Computed values

polar o-phase (Pca21) HfO2 (001) film with 6 layers of metal ions and vacuum on both sides, polar axis c, 1×2 cell, with 2 × (OH⁻ added on the positive face and H⁺ added on the negative face), doped with 2 N for O and 1 O vacancy per 52 Å² cell, dopants in the outermost cation layer at the polarization's negative face by one-shot HSE06 on r²SCAN+rVV10 orbitals and geometries (remark: not checked against measurements; sensitive to the arrangement of H; the k-mesh can miss a band edge) => ionisation energy (polarization's positive face) 7.20 eV, ionisation energy (polarization's negative face) 7.30 eV, electron affinity (polarization's positive face) 2.24 eV, electron affinity (polarization's negative face) 2.35 eV, calculated band gap (counting any surface states) 4.95 eV
free-standing Hf0.5Zr0.5O2 slab (parent phase: monoclinic P21/c, orientation: (011), cation layers: 8), Hf planes alternating with Zr planes, NH3 coverage: 3 per 38 Å² cell on each face by r²SCAN+rVV10 (remark: not checked against measurements; sensitive to the arrangement of H; the k-mesh can miss a band edge) => ionisation energy (face with the higher vacuum level) 4.27 eV, ionisation energy (face with the lower vacuum level) 4.21 eV, electron affinity (face with the higher vacuum level) 0.76 eV, electron affinity (face with the lower vacuum level) 0.70 eV, calculated band gap (counting any surface states) 3.51 eV